non-crystalline Ta₂O₅ carrying 4.7 OH per nm² of surface, surface O atom (bonded to Ta, and to Al of the adsorbate; 1.2 Å below the adsorbate-free surface's top heavy atom) beside the adsorbed product of the step O-H* + AlEt3 → O-AlEt2* + C2H6, at a coverage of 0.79/nm² by r²SCAN+rVV10 (remark: one small patch, and a learned potential made the glass; the surface is metastable, as it has a lower form; the product may have lower forms) -> O–Ta bond length 1.84 Å, substrate–adsorbate bond distance d(O–Al) 1.80 Å